Computed values

Within r2SCAN, the (F_O–N_O) defect complex in wurtzite zinc oxide (charge +1, Cs symmetry) is found to have a mean distance from N to 2 Zn neighbours (for the defect's N) of 1.909 Å, a mean distance from F to 3 Zn neighbours (for the defect's F) of 2.142 Å and a net spin moment of 1 μB.
Within HSE06, a Si dangling bond backed by two Si and one O near the SiO2/Si0.75Ge0.25(001) interface, with the Si0.75Ge0.25 strained to Si (0.7 Å into the Si0.75Ge0.25 from interface 2, total charge +1, reaction: Si-H → H in one of that atom's back bonds) (remark: one path at one site in one model; the end is hardly a minimum; this method missed its lab check) is found to have an energy of the final state relative to the neutral passivated site alone and a hole at the valence edge of Si0.75Ge0.25 of 1.95 eV.
Within harmonic transition-state theory on optB88-vdW//rev-vdW-DF2, the reaction Al(N(CH3)2)Cl2* → Al(N(CH3)2)Cl* + Cl* on Al-terminated NiAl(100) (remark: the same calculation in rev-vdW-DF2 missed its lab check on barriers) is found to have a log10 of the forward rate constant in s⁻¹ (200 °C) of 10.3, a log10 of the forward rate constant in s⁻¹ (300 °C) of 10.8, a log10 of the forward rate constant in s⁻¹ (400 °C) of 11.1, a log10 of the backward rate constant in s⁻¹ (300 °C, per site at unit coverages) of 9.5 and a log10 of the reaction probability per collision from the gas (300 °C) of 0.0.
Within HSE06, Fe on Y's site in YAG (Y3Al5O12) (space group Ia-3d) (remark: less sure for a partly filled d or f shell; a charge may not be stable; the carriers may be the host's own; the host's gap may be too narrow; this method missed its lab check) is found to have a transition level above valence band (-1/-2) of 6.27 eV and a transition level below conduction band (-1/-2) of 0.01 eV.
a shorted capacitor of polar (Pca21) Hf0.5Zr0.5O2 (001) between HfN(001) electrodes (8 cation planes thick, ordered alloy, rock-salt HfN strained to fit the film, abrupt single-domain model, polarization counted from cubic fluorite, at the interface that the polarization points away from) was studied in r2SCAN+rVV10 (remark: not checked against measurements; the film became distorted at an interface; the film reconstructed here), where its areal density of contacts from the film's Hf to the electrode's N equals 3.8 per nm², its shortest length of contacts from the film's Hf to the electrode's N equals 2.65 Å, its mean length of contacts from the film's Hf to the electrode's N equals 2.71 Å, its areal density of contacts from the film's Zr to the electrode's Hf equals 11.4 per nm², its shortest length of contacts from the film's Zr to the electrode's Hf equals 3.20 Å and its mean length of contacts from the film's Zr to the electrode's Hf equals 3.44 Å.
Within HSE06, the point defect Li_Mg in CdMg3Te4 (space group P-43m) (an ordered alloy) (remark: not checked against measurements) is found to have a highest stable charge of 1 e and a lowest stable charge of -1 e.
Within HSE06, a Si dangling bond (backed by two O and one Si) with Al in place of the Si near the interface of SiO2 on Si(001) (model 2) (0.9 Å into the amorphous SiO2 from interface 1) (remark: one site in one model; the defect moves or rebonds away from this site; this method missed its lab check) is found to have an isotropic Si-29 hyperfine coupling of the atom with the most spin (charge state -1) of -286.5 MHz.
Within HISS, the (N_O–H_i) defect complex in beta-gallium oxide (on the O site with 3 Ga neighbours at a mean 1.87 Å, net spin 1 μB at charge +1 and 0 μB at charge 0, in a metastable form at charge +1) (remark: one charge is never the lowest (negative U); such values missed their lab check) is found to have a vertical emission energy if radiative (electron capture at charge +1) of 2.40 eV.
Within RPBE//r2SCAN+rVV10, the reaction GeH3(g) + H* → GeH4(g) (abstraction by a radical) at a surface Ge atom next to Si on (001)-oriented silicon with a chemisorbed hydrogen adlayer (2×1 reconstruction) (2.36 nm² cell) (remark: r2SCAN+rVV10 missed its lab check on barriers; a barrierless path may exist) is found to have an activation barrier (from the adsorbed state) of 0.01 eV, a transition-state energy (relative to the separated reactants) of 0.13 eV, a reverse barrier (from the adsorbed products) of 0.63 eV and an overall barrier (largest rise from any state to a later one, desorption included) of 0.13 eV.
Within HISS, the point defect Al_i in α-alumina (space group R-3c) (net spin 1 μB at charge 0 and 0 μB at charge -1, in a metastable form at charge 0) (remark: such barriers missed their lab check, and real ones can be far lower) is found to have a classical capture barrier from the configuration-coordinate curves (electron capture at charge 0) of 0.00 eV and a Marcus capture barrier (electron capture at charge 0) of 0.00 eV.
The (Cl_O–Nb_Zr) defect complex in m-zirconia (charge +1, spin 1/2, on the O site with 3 Zr at a mean 2.09 Å, about C1 symmetry, nucleus: Zr with 7 O at 2.05 to 2.26 Å, 3.48 Å from the atom with the most spin) was studied in PBEsol on HSE06 geometries (remark: hardly checked against measurements for such a metal; the isotropic part lacks core polarization), where its axial ⁹¹Zr hyperfine coupling b (A∥ = a + 2b) equals -0.48 MHz.
Within r2SCAN+rVV10, the reaction Al-O + HCl → Al-Cl + H-O of one molecule with one Al-O bond in a-HfAl2O5 (at one 1.8 Å bond picked for a low transition state and for a low product, with the attacked Al bonded to 4 O, and the leaving O to 3 Al at angles of 120° and 131° to the bond) (remark: a learned potential made the glass; the molecule falls apart with no barrier) is found to have a computed gap of the cell at Γ (in the product) of 4.82 eV.
A C atom (in C6H14O2Ti; bonded to H, O and 2 C; C-O 1.45 Å, C-C 1.52 Å) of the adsorbed product of the step O-H* + O-Ti(OiPr)3* → (O)2Ti(OiPr)2* + iPrOH (earlier: Ti(OiPr)4 binds at O-H and loses OiPr as iPrOH) on hydroxylated (-111) surface of monoclinic HfO2 with 2.3 terminal and 2.3 bridging OH groups per nm² (coverage 0.76 per nm²) was studied in HSE06 ΔSCF on r2SCAN+rVV10 geometries (remark: its lab check passed, but had no case like this; the product may have lower forms), where its core-level C 1s binding energy (from the vacuum level of the adsorbate-free surface, calibrated to one measured line) equals 290.92 eV.
Within RPBE//r2SCAN+rVV10, the etch step (*N)2(*NH)Si(OH) + H2O(g) + H2O(g) → (*N)(*NH)Si(OH)2 + *NH + H2O(g) (H2O breaking the Si-N back bond (to *N), with a second H2O as the proton's relay) on a-Si3N4 surface model with 4.3 NH2 sites and 4.3 NH sites per nm² (at the Si that starts bonded to O at 1.64, N at 1.71, N at 1.79 and N at 1.86 Å, whose 1.86 Å bond breaks, 1.16 nm² cell) (remark: not checked against measurements; its edge-sharing tetrahedra may be unusually reactive; one patch of a glass that a learned potential made; one site of one small amorphous model; the surface is metastable, as it has a lower form) is found to have a reaction energy (from the separated reactants to the separated products) of -1.25 eV.
Within ωB97M-V/SMD//B3LYP-D4, HF-mediated Si-Si bond rupture of SiH2(NH2)-SiH3 in aqueous solution, a cluster model of SRN (silicon-rich nitride) (3 further explicit waters, etchant at 1 mol/L, associative path) (remark: this method missed its lab check) is found to have an electronic energy of the fourth transition state relative to the separated reactants (2 H transfers) of -16.8 kJ/mol and an electronic energy of the product complex relative to the separated reactants of -206.7 kJ/mol.
Within HSE06, an O vacancy in amorphous In-La oxide (In:La = 5:1) (mean over 4 sites with 4 In around the O site, Fermi level at the conduction band minimum, against ½O2) (remark: a learned potential made the glass; not checked against measurements; some of its traps are shallow in r2SCAN, and may ionise in a larger cell; at some sites another trap is over 1 eV lower) is found to have a formation energy (charge 0) of 3.26 eV.